Simulation summary

r²SCAN predicts that S on O's site next to interstitial H in monoclinic HfO2 [P21/c] (remark: S_O–H_i(+5) may not be converged; a level of S_O–H_i may be missing) has a metastable transition level above valence band (+6/+5) of -0.39 eV and a metastable transition level above valence band (+5/+4) of 0.98 eV. r²SCAN predicts that the F$_{\mathrm{i}}$–N$_{\mathrm{O}}$ complex in monoclinic ZrO$_{2}$ [No. 14] (remark: N_O–F_i can rearrange into a lower defect) has a metastable transition level above valence band (-1/-2) of 1.37 eV. HSE predicts that the H$_{\mathrm{i}}$–H$_{\mathrm{i}}$ complex in ordered Hf$_{0.5}$Zr$_{0.5}$O$_{2}$ [No. 7] (ordered mixed crystal) has a metastable transition level above valence band (-1/-2) of 2.76 eV and a metastable transition level below conduction band (-1/-2) of 2.83 eV.